First-principles data

| crystal | system | method | remark | result |
|---|---|---|---|---|
| monoclinic gallium oxide | Ag_{i} | r²SCAN with HSE06 band edges | a lower state may be missing | q_max (stable charge states) 3 e; lowest stable defect charge state 0.00 e |
| amorphous InGaZnO4 | O atom (neighbours Zn at 1.89 Å (which has 4 O), Zn at 2.03 Å (4 O), Zn at 2.04 Å (3 O), In at 2.45 Å (6 O); 2.59 Å from the defect) at an O vacancy (charge 0; the missing O was bonded to 1 In and 3 Zn; nearest metals Zn at 1.6 Å, Zn at 1.8 Å, In at 1.9 Å, Zn at 2.5 Å and Ga at 3.3 Å), 1 eV broadening, energy scale calibrated to ZnO's measured peak | r²SCAN with half a core hole | such values missed their lab check; a learned potential made the glass | O K-edge absorption threshold (taken at a cross-section of 0.25 Mb) 531.16 eV; normalized first moment of the O K-edge XAS spectrum over 528–548 eV 538.40 eV; oxygen K-edge absorption peak energy (1st of 2 peaks) 533.6 eV; energy position of oxygen K-edge XANES peak 2 of 2 537.2 eV |
| CH3F on the N/Ti-terminated (100) surface of TiN | - | optB88-vdW//rev-vdW-DF2 | the same calculation in rev-vdW-DF2 missed its lab check on binding energies | Gibbs adsorption energy within the harmonic approximation at 200 °C and 10 Pa 0.62 eV; Gibbs adsorption energy within the harmonic approximation at 300 °C and 10 Pa 0.82 eV; Gibbs adsorption energy within the harmonic approximation at 400 °C and 10 Pa 1.03 eV |
| electron-induced fragmentation of gas-phase BrF into F⁺, a neutral bromine atom and 2 outgoing electrons | - | PBE0-D3(BJ)//ωB97X-D3(BJ) | not checked against measurements | thermochemical threshold at 0 K 19.89 eV |
| hydrogen-passivated (2×1) reconstruction of the germanium (001) surface, outside the reaction site | reaction SiH2Cl* → SiH* + HCl(g) (elimination from an adsorbed fragment; the group's Cl leaves with one of its own H atoms) at the two atoms of one dimer (Ge-SiH2Cl and Ge-H), in-plane supercell area 2.56 nm² | transition-state theory on RPBE//r²SCAN+rVV10 | not checked against measurements | log10 of the rate constant in s⁻¹ from the start of the path at 300 °C -9.5; log10 of the rate constant in s⁻¹ from the start of the path at 400 °C -6.1; log10 of the rate constant in s⁻¹ from the start of the path at 500 °C -3.5 |
| a-Al2O3 with an OH site density of 7.2 sites/nm² | reaction O-[C3H9Si]* + AlMe3 → O-AlMe2* + [C3H9Si]Me (AlMe3 = trimethylaluminium) at a full inhibitor layer of (dimethylamino)trimethylsilane (bound by SiMe3(NMe2) + H* → SiC3H9* + C2H7N; 2.7 per nm²), less one molecule per cell,, lateral cell area 1.11 nm², under 10 Pa of gas | transition-state theory on HSE06-D3(BJ)//r²SCAN+rVV10 | not checked against measurements; from a constrained structure, not a true saddle; one patch of a glass that a learned potential made; the slab has a lower form; with estimated vibrations | log10[k(250 °C)/s⁻¹] for the adsorbed precursor state reacting -7.1 |
| a shorted capacitor of tetragonal (P4mm) PbTiO3 (001) between SrO-ended SrNbO3(001) electrodes | 17 cation planes thick, ending in TiO2, cubic perovskite SrNbO3 strained to fit the film, abrupt single-domain model | HSE06 band edges on the r²SCAN+rVV10 line-up | this method missed its lab check; sensitive to the k-mesh; carriers spilled into the film in r2SCAN+rVV10, so barriers and fields reflect a pinned band edge, not the interface | n-type Schottky barrier with polarisation pointing away from the interface 0.45 eV; φBn at the interface where P points from the film into the electrode -0.05 eV; hole SBH at the interface on the tail side of the polarization vector 2.35 eV; hole SBH at the interface on the head side of the polarization vector 2.86 eV |
| ZrO2 in the tetragonal P42/nmc phase with 3.12% yttrium and 3.12% vanadium substitution on the cation sublattice | stress-free, Zr30YVO64 SQS supercell, one configuration | PBEsol | not checked against measurements | ε∞ (mean) 5.61 |
| gas-phase reaction PH2(SiH3) → PH2 + SiH3 | - | a collision-limit estimate on ωB97M-V//PBE0-D3(BJ) | not checked against measurements | log10 of an upper bound on the high-pressure rate constant in s⁻¹ at 200 °C -15.6; log10 of an upper bound on the high-pressure rate constant in s⁻¹ at 300 °C -9.9; log10 of an upper bound on the high-pressure rate constant in s⁻¹ at 400 °C -5.8 |
| gas-phase ligand-exchange reaction AlF3 + AlH(CH3)2 → AlHF2 + Al(CH3)2F | - | ωB97M-V//ωB97X-D3(BJ) | not checked against measurements | enthalpy of reaction at 298 K -33.2 kJ/mol; reaction Gibbs free energy (T = 100 °C, p = 1 bar) -37.1 kJ/mol; reaction Gibbs free energy (T = 200 °C, p = 1 bar) -38.1 kJ/mol; reaction Gibbs free energy (T = 300 °C, p = 1 bar) -39.1 kJ/mol; reaction Gibbs free energy (T = 400 °C, p = 1 bar) -40.1 kJ/mol |
| gas-phase reaction Cr(CO)5(py) → Cr(CO)4(py) + CO | py: pyridine | a collision-limit estimate on CCSD(T)//PBE0-D3(BJ) | not checked against measurements | log10 of an upper bound on the high-pressure rate constant in s⁻¹ at 200 °C 2.3; log10 of an upper bound on the high-pressure rate constant in s⁻¹ at 300 °C 5.2; log10 of an upper bound on the high-pressure rate constant in s⁻¹ at 400 °C 7.3 |
| amorphous SiO2 with 4.1 OH per nm² | reaction [C2H3O2]* + MoO2Br2 → Br* + [C2H3O2]MoO2Br at a full inhibitor layer of acetic acid (bound by AcOH + OH* → C2H3O2* + H2O; 3.4 per nm²), less one molecule per cell,, 1.45 nm² cell | rev-vdW-DF2//r²SCAN+rVV10 | not checked against measurements; one patch of a glass that a learned potential made; the slab has a lower form | energy of the transition state with respect to the separated reactants 1.06 eV; ΔE‡ (from the adsorbed state) 1.68 eV; reaction energy before product desorption, relative to the separated reactants -0.18 eV; net reaction energy with reactants and products at infinite separation 0.44 eV |